crystal  system  theory  remark  quadrupole coupling C_Q of ¹⁷O [MHz]
amorphous InGaZnO4 of low density (4.75 g/cm³)  O atom (bonded to 2 In and 1 Ga; 3.63 Å from the defect) at an O vacancy (charge 0; the missing O was bonded to 3 In; nearest metals In at 1.9 Å, In at 2.0 Å, In at 3.0 Å, Zn at 3.3 Å and In at 3.6 Å)  HSE06 on r²SCAN geometries  such values missed their lab check; a learned potential made the glass; the sign means little, as η is near 1  3.93